Q: What does DFT (r2SCAN) give for tetragonal Sc<sub>4</sub>CoRu [P4/mmm, No. 123]?
A: The d(log moment)/d(log volume) is 0.84 and the bulk modulus is 78.7 GPa.

Q: What does hybrid DFT (HSE06) give for orthorhombic Bi<sub>3</sub>SiS<sub>6</sub> [Cmc2<sub>1</sub>, No. 36]?
A: The calculated E<sub>g</sub> is 0.00 eV.

Q: What does r2SCAN+U give for triclinic Li<sub>3</sub>Cr<sub>2</sub>(PO<sub>4</sub>)<sub>2</sub>F<sub>2</sub> [P-1, No. 2]?
A: The electron occupation of the 2p subshell per fluorine atom is 5.7 and the centroid of the occupied F 2p PDOS (E<sub>VBM</sub> = 0) is -6.93 eV.

Task: estimate the hybrid DFT (HSE06) result for triclinic V<sub>5</sub>O<sub>12</sub> [P1, No. 1].
Answer: magnitude of the largest V magnetic moment within atomic spheres 0.68 Bohr magnetons and magnitude of the largest O magnetic moment within atomic spheres 0.10 Bohr magnetons